Computed values

With r2SCAN meta-GGA, we obtain for rhombohedral hafnium tantalum carbide HfTaC2 in No. 166 an unscreened free-electron (Drude) plasma energy of 6.44 eV, a minimum unscreened plasma energy over polarizations of 6.35 eV, a lowest plasmon frequency of 22.50 eV, a quasi-static Q_LSPR (−ε_1/ε_2) at 633 nm of 0.04, a solar absorptance of an opaque sample of 44 % and a visible light transmission (VLT) through a 10 nm film of 59 %.

With r2SCAN meta-GGA, we obtain for YRhPdAu in Pmmm an unscreened free-electron (Drude) plasma energy of 4.48 eV, a minimum unscreened plasma energy over polarizations of 4.12 eV, a lowest plasmon frequency of 12.17 eV, a solar absorptance of an opaque sample of 47 %, a visible light transmission (VLT) through a 10 nm film of 18 % and a width of the photon-energy range with hyperbolic dispersion of 0.00 eV.

Calculations on cubic Ta-Nb-Pd compound TaNb6Pd in No. 200 with r2SCAN meta-GGA yield an unscreened free-electron (Drude) plasma energy of 3.41 eV, a lowest plasmon frequency of 10.41 eV, a quasi-static Q_LSPR (−ε_1/ε_2) at 633 nm of 0.35, a solar absorptance of an opaque sample of 32 %, a visible light transmission (VLT) through a 10 nm film of 15 % and an average interband dielectric loss factor ε″ over the 800–2500 nm band of 72.

With r2SCAN meta-GGA, we obtain for orthorhombic Sr-Ir-Ga compound SrIrGa4 in No. 63 an unscreened free-electron (Drude) plasma energy of 4.50 eV, a minimum unscreened plasma energy over polarizations of 3.67 eV, a lowest plasmon frequency of 13.80 eV, a quasi-static Q_LSPR (−ε_1/ε_2) at 633 nm of 0.47, a solar absorptance of an opaque sample of 33 % and a visible light transmission (VLT) through a 10 nm film of 24 %.

With r2SCAN meta-GGA, we obtain for monoclinic Y6SnGe2S3 in No. 12 an unscreened free-electron (Drude) plasma energy of 2.27 eV, a minimum unscreened plasma energy over polarizations of 2.00 eV, a lowest plasmon frequency of 15.85 eV, a solar absorptance of an opaque sample of 60 %, a visible light transmission (VLT) through a 10 nm film of 40 % and a width of the photon-energy range with hyperbolic dispersion of 0.00 eV.

Calculations on tetragonal calcium palladium zinc phosphide Ca2Pd7ZnP3 in No. 119 with r2SCAN meta-GGA yield an unscreened free-electron (Drude) plasma energy of 3.15 eV, a minimum unscreened plasma energy over polarizations of 1.18 eV, a lowest plasmon frequency of 13.22 eV, a solar absorptance of an opaque sample of 41 %, a visible light transmission (VLT) through a 10 nm film of 28 % and a width of the photon-energy range with hyperbolic dispersion of 0.03 eV.

Calculations on orthorhombic Ti-Pd-Pt compound TiPd2Pt in No. 63 with r2SCAN meta-GGA yield an unscreened free-electron (Drude) plasma energy of 2.70 eV, a minimum unscreened plasma energy over polarizations of 2.39 eV, a lowest plasmon frequency of 9.80 eV, a solar absorptance of an opaque sample of 38 %, a visible light transmission (VLT) through a 10 nm film of 11 % and a width of the photon-energy range with hyperbolic dispersion of 0.00 eV.

Calculations on cubic palladium vanadium sulfide Pd3VS4 in No. 215 with r2SCAN meta-GGA yield an unscreened free-electron (Drude) plasma energy of 2.61 eV, a lowest plasmon frequency of 12.87 eV, a solar absorptance of an opaque sample of 63 %, a visible light transmission (VLT) through a 10 nm film of 49 % and an average interband dielectric loss factor ε″ over the 800–2500 nm band of 8.2.

With r2SCAN meta-GGA, we obtain for tetragonal Ni-Pt-Al compound Ni2PtAl3 in No. 123 an unscreened free-electron (Drude) plasma energy of 6.72 eV, a minimum unscreened plasma energy over polarizations of 6.22 eV, a lowest plasmon frequency of 19.28 eV, a quasi-static Q_LSPR (−ε_1/ε_2) at 633 nm of 0.02, a solar absorptance of an opaque sample of 36 % and a visible light transmission (VLT) through a 10 nm film of 40 %.

With r2SCAN meta-GGA, we obtain for SrNi2GeAs in I4mm an unscreened free-electron (Drude) plasma energy of 4.59 eV, a lowest plasmon frequency of 15.45 eV, a solar absorptance of an opaque sample of 47 %, a visible light transmission (VLT) through a 10 nm film of 36 %, a width of the photon-energy range with hyperbolic dispersion of 0.00 eV and an average interband dielectric loss factor ε″ over the 800–2500 nm band of 17.

Calculations on Y6Ni2Zn in Immm with r2SCAN meta-GGA yield an unscreened free-electron (Drude) plasma energy of 1.77 eV, a minimum unscreened plasma energy over polarizations of 1.43 eV, a lowest plasmon frequency of 12.61 eV, a quasi-static Q_LSPR (−ε_1/ε_2) at 633 nm of 0.28, a solar absorptance of an opaque sample of 42 % and a visible light transmission (VLT) through a 10 nm film of 28 %.

Calculations on tetragonal Pt-Sn-Bi compound Pt6SnBi in No. 123 with r2SCAN meta-GGA yield an unscreened free-electron (Drude) plasma energy of 3.09 eV, a minimum unscreened plasma energy over polarizations of 2.82 eV, a lowest plasmon frequency of 21.64 eV, a solar absorptance of an opaque sample of 44 %, a visible light transmission (VLT) through a 10 nm film of 12 % and a width of the photon-energy range with hyperbolic dispersion of 0.00 eV.

With r2SCAN meta-GGA, we obtain for CaPdCu4 in F-43m an unscreened free-electron (Drude) plasma energy of 4.98 eV, a lowest plasmon frequency of 9.08 eV, an interband threshold energy E_ib of 0.40 eV, a quasi-static Q_LSPR (−ε_1/ε_2) at 633 nm of 0.52, a solar absorptance of an opaque sample of 33 % and a visible light transmission (VLT) through a 10 nm film of 30 %.

With r2SCAN meta-GGA, we obtain for BaLaPd4 in F-43m an unscreened free-electron (Drude) plasma energy of 3.56 eV, a lowest plasmon frequency of 8.73 eV, a solar absorptance of an opaque sample of 47 %, a visible light transmission (VLT) through a 10 nm film of 22 % and an average interband dielectric loss factor ε″ over the 800–2500 nm band of 25.

Calculations on orthorhombic thulium nickel germanide TmNiGe in No. 62 with r2SCAN meta-GGA yield an unscreened free-electron (Drude) plasma energy of 3.73 eV, a minimum unscreened plasma energy over polarizations of 3.31 eV, a lowest plasmon frequency of 16.45 eV, a solar absorptance of an opaque sample of 51 %, a visible light transmission (VLT) through a 10 nm film of 32 % and a width of the photon-energy range with hyperbolic dispersion of 0.00 eV.

With r2SCAN meta-GGA, we obtain for hexagonal Nb-Ni-Ir compound NbNiIr in No. 194 an unscreened free-electron (Drude) plasma energy of 2.78 eV, a minimum unscreened plasma energy over polarizations of 2.49 eV, a lowest plasmon frequency of 10.47 eV, a solar absorptance of an opaque sample of 43 %, a visible light transmission (VLT) through a 10 nm film of 15 % and a width of the photon-energy range with hyperbolic dispersion of 0.00 eV.

With r2SCAN meta-GGA, we obtain for tetragonal silver tin antimonide Ag4SnSb in No. 99 an unscreened free-electron (Drude) plasma energy of 6.02 eV, a minimum unscreened plasma energy over polarizations of 5.08 eV, a lowest plasmon frequency of 11.54 eV, a quasi-static Q_LSPR (−ε_1/ε_2) at 633 nm of 0.25, a solar absorptance of an opaque sample of 30 % and a visible light transmission (VLT) through a 10 nm film of 21 %.

Calculations on hexagonal vanadium platinum carbide V2PtC in No. 194 with r2SCAN meta-GGA yield an unscreened free-electron (Drude) plasma energy of 5.01 eV, a minimum unscreened plasma energy over polarizations of 3.60 eV, a lowest plasmon frequency of 11.77 eV, a quasi-static Q_LSPR (−ε_1/ε_2) at 633 nm of 0.17, a solar absorptance of an opaque sample of 36 % and a visible light transmission (VLT) through a 10 nm film of 15 %.

Calculations on orthorhombic Sc-Ag-Al compound Sc4AgAl3 in No. 47 with r2SCAN meta-GGA yield an unscreened free-electron (Drude) plasma energy of 3.34 eV, a minimum unscreened plasma energy over polarizations of 2.86 eV, a lowest plasmon frequency of 13.63 eV, a quasi-static Q_LSPR (−ε_1/ε_2) at 633 nm of 0.09, a solar absorptance of an opaque sample of 44 % and a visible light transmission (VLT) through a 10 nm film of 24 %.

With r2SCAN meta-GGA, we obtain for monoclinic scandium hafnium nitride Sc2Hf2N3 in No. 12 an unscreened free-electron (Drude) plasma energy of 3.33 eV, a minimum unscreened plasma energy over polarizations of 2.63 eV, a solar absorptance of an opaque sample of 45 %, a visible light transmission (VLT) through a 10 nm film of 28 % and an average interband dielectric loss factor ε″ over the 800–2500 nm band of 28.

Calculations on monoclinic lanthanum gold germanide LaAu3Ge in No. 8 with r2SCAN meta-GGA yield an unscreened free-electron (Drude) plasma energy of 4.47 eV, a minimum unscreened plasma energy over polarizations of 4.28 eV, a lowest plasmon frequency of 11.19 eV, a quasi-static Q_LSPR (−ε_1/ε_2) at 633 nm of 0.59, a solar absorptance of an opaque sample of 39 % and a visible light transmission (VLT) through a 10 nm film of 29 %.

Calculations on tetragonal La-Ga-Al compound LaGa2Al6 in No. 123 with r2SCAN meta-GGA yield an unscreened free-electron (Drude) plasma energy of 6.04 eV, a minimum unscreened plasma energy over polarizations of 4.68 eV, a lowest plasmon frequency of 14.47 eV, a quasi-static Q_LSPR (−ε_1/ε_2) at 633 nm of 0.55, a solar absorptance of an opaque sample of 25 % and a visible light transmission (VLT) through a 10 nm film of 9 %.

Calculations on orthorhombic Mg-Ag-In compound Mg2Ag3In in No. 65 with r2SCAN meta-GGA yield an unscreened free-electron (Drude) plasma energy of 7.03 eV, a minimum unscreened plasma energy over polarizations of 6.79 eV, a lowest plasmon frequency of 8.76 eV, a quasi-static Q_LSPR (−ε_1/ε_2) at 633 nm of 0.44, a solar absorptance of an opaque sample of 25 % and a visible light transmission (VLT) through a 10 nm film of 15 %.

Calculations on SnAs3 in Pmm2 with r2SCAN meta-GGA yield an unscreened free-electron (Drude) plasma energy of 5.94 eV, a minimum unscreened plasma energy over polarizations of 3.44 eV, a lowest plasmon frequency of 16.96 eV, a quasi-static Q_LSPR (−ε_1/ε_2) at 633 nm of 0.17, a solar absorptance of an opaque sample of 36 % and a visible light transmission (VLT) through a 10 nm film of 17 %.

Calculations on orthorhombic Pd-Pt-Ga compound PdPtGa in No. 62 with r2SCAN meta-GGA yield an unscreened free-electron (Drude) plasma energy of 4.65 eV, a minimum unscreened plasma energy over polarizations of 3.82 eV, a quasi-static Q_LSPR (−ε_1/ε_2) at 633 nm of 0.39, a solar absorptance of an opaque sample of 38 %, a visible light transmission (VLT) through a 10 nm film of 25 % and a width of the photon-energy range with hyperbolic dispersion of 0.00 eV.

With r2SCAN meta-GGA, we obtain for orthorhombic copper gallium germanide Cu4GaGe in No. 74 an unscreened free-electron (Drude) plasma energy of 5.65 eV, a minimum unscreened plasma energy over polarizations of 4.64 eV, a lowest plasmon frequency of 15.55 eV, a quasi-static Q_LSPR (−ε_1/ε_2) at 633 nm of 0.74, a solar absorptance of an opaque sample of 30 % and a visible light transmission (VLT) through a 10 nm film of 24 %.

With r2SCAN meta-GGA, we obtain for MgRh8 in I4/mmm an unscreened free-electron (Drude) plasma energy of 4.46 eV, a minimum unscreened plasma energy over polarizations of 4.34 eV, a lowest plasmon frequency of 8.64 eV, a quasi-static Q_LSPR (−ε_1/ε_2) at 633 nm of 0.89, a solar absorptance of an opaque sample of 21 % and a visible light transmission (VLT) through a 10 nm film of 13 %.

Calculations on Ta2CSeS in P3m1 with r²SCAN+rVV10 yield an unscreened free-electron (Drude) plasma energy of 3.47 eV, a minimum unscreened plasma energy over polarizations of 0.77 eV, a lowest plasmon frequency of 7.39 eV, a solar absorptance of an opaque sample of 51 %, a visible light transmission (VLT) through a 10 nm film of 52 % and a width of the photon-energy range with hyperbolic dispersion of 0.69 eV.

Calculations on cubic lanthanum copper titanium oxide LaCu3Ti4O12 in No. 204 with r²SCAN+U yield an unscreened free-electron (Drude) plasma energy of 1.41 eV, a lowest plasmon frequency of 0.54 eV, an interband threshold energy E_ib of 0.82 eV, an extent of the optically clear region above the plasmon energy of 0.28 eV, a solar absorptance of an opaque sample of 81 % and a visible light transmission (VLT) through a 10 nm film of 84 %.

With r2SCAN meta-GGA, we obtain for CsCl-type ZrOs an unscreened free-electron (Drude) plasma energy of 4.82 eV, a lowest plasmon frequency of 14.00 eV, a solar absorptance of an opaque sample of 47 %, a visible light transmission (VLT) through a 10 nm film of 14 % and an average interband dielectric loss factor ε″ over the 800–2500 nm band of 13.

Calculations on monoclinic Hf-Ti-Pt compound Hf3TiPt4 in No. 6 with r2SCAN meta-GGA yield an unscreened free-electron (Drude) plasma energy of 3.06 eV, a minimum unscreened plasma energy over polarizations of 2.77 eV, a lowest plasmon frequency of 13.76 eV, a solar absorptance of an opaque sample of 48 %, a visible light transmission (VLT) through a 10 nm film of 24 % and a width of the photon-energy range with hyperbolic dispersion of 0.00 eV.

Calculations on orthorhombic Ni2SiP in No. 59 with r2SCAN meta-GGA yield an unscreened free-electron (Drude) plasma energy of 5.90 eV, a minimum unscreened plasma energy over polarizations of 5.39 eV, a lowest plasmon frequency of 20.36 eV, a quasi-static Q_LSPR (−ε_1/ε_2) at 633 nm of 0.26, a solar absorptance of an opaque sample of 37 % and a visible light transmission (VLT) through a 10 nm film of 32 %.